Calculated properties

Q: What does r2SCAN+rVV10 give for C$_{28}$H$_{32}$N$_6$ (P-1)?
A: The elastic constant (C44) is 10.2 GPa, the elastic constant (C55) is 3.1 GPa, the elastic constant (C66) is 2.3 GPa, the elastic constant (C14) is 0.1 GPa, the elastic constant (C15) is 0.0 GPa and the elastic constant (C16) is -0.3 GPa.

Task: estimate the r2SCAN+rVV10 result for C$_6$H$_4$N$_6$O$_8$Pb$_3$ (C2/c).
Answer: elastic constant (C11) 93.4 GPa, elastic constant (C12) 29.6 GPa, elastic constant (C13) 32.1 GPa, elastic constant (C22) 33.1 GPa, elastic constant (C23) 27.3 GPa and elastic constant (C33) 58.3 GPa

Task: estimate the r2SCAN result for CoNi$_3$Si$_4$ (Pm).
Answer: elastic constant (C44) 132 GPa, elastic constant (C55) 151 GPa, elastic constant (C66) 148 GPa, elastic constant (C15) 0.1 GPa, elastic constant (C25) 0.1 GPa and elastic constant (C35) 1.5 GPa

Q: What does r2SCAN+U give for ZnNiScO$_4$ (C2/c)?
A: The elastic constant (C44) is 77.0 GPa, the elastic constant (C55) is 86.7 GPa, the elastic constant (C66) is 91.1 GPa, the elastic constant (C15) is 10.1 GPa, the elastic constant (C25) is -3.5 GPa and the elastic constant (C35) is 11.0 GPa.